* clean diamond(100) in the symmetric-dimer (2×1) structure, C atom (bonded to 3 H and C) of intact adsorbed acetic acid, surface concentration Γ = 0.99 nm⁻²: HSE06 ΔSCF on r2SCAN+rVV10 geometries (remark: not checked against measurements; a lower magnetic state wasn't used; at best metastable, as a reacted form is lower) C 1s core-electron binding energy shift (ΔCEBE) relative to C bound to 3 H and C in an isolated AcOH molecule -1.87 eV
* HfO2(-111) (monoclinic, hydroxylated, 2.3 terminal OH nm⁻² + 2.3 bridging OH nm⁻²), C atom (bonded to 3 H and C; one of 6 alike) of intact adsorbed Mo(NtBu)2(NMe2)2, surface concentration Γ = 0.57 nm⁻²: HSE06 ΔSCF on r2SCAN+rVV10 geometries (remark: not checked against measurements) core-level C 1s binding-energy shift (relative to C bonded to 3 H and C in gaseous Mo(NtBu)2(NMe2)2) -0.09 eV
* Pd(111) (clean surface), C atom (bonded to O and Mo, and to Pd of the surface; one of 2 alike) of intact adsorbed Mo(CO)6, surface concentration Γ = 0.95 nm⁻²: PBEsol ΔSCF on r2SCAN+rVV10 geometries (remark: not checked against measurements; at best metastable, as a reacted form is lower) C 1s core-level shift (work function of the adsorbate-free surface added) with respect to C bound to O and Mo in gaseous molybdenum hexacarbonyl -2.19 eV
* (101) surface of α-cristobalite SiO2 with a single-silanol density of 4.9 nm⁻², C atom (bonded to 2 N and C; one of 2 alike) of intact adsorbed bis(N,N'-diisopropylacetamidinato)magnesium, surface concentration Γ = 0.61 nm⁻²: HSE06 ΔSCF on r2SCAN+rVV10 geometries (remark: not checked against measurements; at best metastable, as a reacted form is lower) core-level C 1s binding-energy shift (relative to C bonded to 2 N and C in gaseous Mg(iPr-amd)2) 0.20 eV
* bare Cu(111), C atom (bonded to H and 2 C; one of 2 alike) of intact adsorbed ScCp3, coverage 1.14 per nm²: RPBE ΔSCF on r2SCAN+rVV10 geometries (remark: not checked against measurements; partly dissociated, with a bond stretched by over 18%) core-level C 1s binding-energy shift (relative to C bonded to H, 2 C and Sc in gaseous ScCp3, after adding the adsorbate-free surface's work function) -0.71 eV
* clean (10-10)-oriented AlN surface, C atom (bonded to H and 2 C; one of 5 alike) of intact adsorbed aniline, surface concentration Γ = 1.08 nm⁻²: PBEsol ΔSCF on r2SCAN+rVV10 geometries (remark: not checked against measurements) core-electron binding-energy shift of C 1s relative to C bonded to H and 2 C in aniline vapour, averaged over 5 such atoms 0.34 eV
* bare Si(111), with adatoms and rest atoms (2×2), C atom (in CH3; bonded to 3 H, and to Si of the surface) of reacted AlMe3 (split into C2H6Al (on Si) and CH3 (on Si)), surface concentration Γ = 0.65 nm⁻²: r2SCAN ΔSCF on r2SCAN+rVV10 geometries (remark: not checked against measurements; the real surface's full reconstruction is left out; other products may be lower) C 1s BE shift from the vapor-phase AlMe3 value for C with bonds to 3 H and Al -0.89 eV, C 1s XPS binding energy shift due to initial-state effects, relative to C attached to 3 H and Al in trimethylaluminum (TMA) vapor 1.14 eV, screening (final-state) component of the C 1s XPS shift relative to C bonded to 3 H and Al in free Al(CH3)3 molecules -2.03 eV
* nitrided SiO2/4H-SiC(11-20), C atom (bonded to 4 Si at 1.86 to 1.89 Å; 2.2 Å from the defect's centre; 6.8 Å into the 4H-SiC from the interface) at interstitial H (charge -1; 6.8 Å into the 4H-SiC from the interface) in a stack: HSE06 ΔSCF (remark: atoms' shifts narrowly missed their lab check; one small model of the interface) ΔE_B(C 1s) relative to the same atom in the defect-free system -0.66 eV